DFT results

Formula  Space group  Theory  Result  measured
Ga2Zr3  P4/mbm  r²SCAN  rigidity modulus 72 GPa; tensile modulus 178 GPa  -
B33 AlZr  -  r²SCAN  rigidity modulus 74 GPa; tensile modulus 184 GPa  -
P13Se11Zr12  Pmm2  r2SCAN+rVV10  rigidity modulus 56 GPa; tensile modulus 145 GPa  -
BeWN2  P63mc  r²SCAN  rigidity modulus 195 GPa; tensile modulus 483 GPa  -
Cl16F16K7NaSc8  Fmm2  r²SCAN  rigidity modulus 19 GPa; tensile modulus 45 GPa  -
AlCuGa  R-3m  r²SCAN  rigidity modulus 46 GPa; tensile modulus 120 GPa  -
delafossite copper tantalum nitride  -  r²SCAN  rigidity modulus 67 GPa; tensile modulus 183 GPa  -
MgMoO3  P-1  r²SCAN  rigidity modulus 91 GPa; tensile modulus 235 GPa  -
Mg2TiO3  P63/mmc  r²SCAN  rigidity modulus 158 GPa; tensile modulus 373 GPa  -
AlInS3  I4_1/amd  r²SCAN  rigidity modulus 31 GPa; tensile modulus 79 GPa  -
AgAuPd  Imm2  r²SCAN  rigidity modulus 40 GPa; tensile modulus 110 GPa  -
manganese silicon telluride  P-31c  r²SCAN  rigidity modulus 23 GPa; tensile modulus 56 GPa  -
Pd4RbSr  F-43m  r²SCAN  rigidity modulus 32 GPa; tensile modulus 85 GPa  -
Al3CoO6  Pc  r²SCAN  rigidity modulus 166 GPa; tensile modulus 410 GPa  -
GaLiN4Si2  I-42m  r²SCAN  rigidity modulus 128 GPa; tensile modulus 317 GPa  -
corundum-type iridium sesquioxide  -  r²SCAN  rigidity modulus 103 GPa; tensile modulus 273 GPa  -
W-6Os (ε_glide = −1%, ε_normal = +1%)  -  PBE in a virtual crystal  G 152 GPa; C′ 157 GPa; Peierls-Nabarro (P-N) stress τPN 0.569 GPa  -
HfGeO4  I41/a  r2SCAN+rVV10  rigidity modulus 107 GPa; tensile modulus 279 GPa  -
N2NaRe  P6_3/mmc  r²SCAN  rigidity modulus 128 GPa; tensile modulus 315 GPa  -
β-AlGaO3  -  r²SCAN  rigidity modulus 95 GPa; tensile modulus 246 GPa  -
neodymium dititanate  Fd-3m  r²SCAN  rigidity modulus 103 GPa; tensile modulus 264 GPa  -
FHfN  Pbcm  r²SCAN  rigidity modulus 56 GPa; tensile modulus 149 GPa  -
F2SSr2  P-3m1  r²SCAN  rigidity modulus 35 GPa; tensile modulus 87 GPa  -
BeK2O2  P2_1/c  r²SCAN  rigidity modulus 14 GPa; tensile modulus 37 GPa  -
PbF4  I4/mmm  r²SCAN  rigidity modulus 28 GPa; tensile modulus 70 GPa  -
Li2Al3TaO8  R-3m  r²SCAN  rigidity modulus 94 GPa; tensile modulus 234 GPa  -
CsCl-type IrGa  Pm-3m  r²SCAN  rigidity modulus 69 GPa; tensile modulus 190 GPa  -
scandium oxysulfide  P6_3/mmc  r²SCAN  rigidity modulus 75 GPa; tensile modulus 193 GPa  -
B1 strontia  -  r²SCAN  rigidity modulus 60 GPa; tensile modulus 148 GPa  shear modulus = 59 GPa (rocksalt), Young's modulus = 143 GPa (cubic, 293 K, polycrystal average from single-crystal data)
N2OTaY  Ama2  r²SCAN  rigidity modulus 121 GPa; tensile modulus 302 GPa  -
Nd2ZnTiO6  P21/c  r²SCAN  rigidity modulus 74 GPa; tensile modulus 196 GPa  -
BaY2PtO5  P4/mbm  r²SCAN  rigidity modulus 67 GPa; tensile modulus 175 GPa  -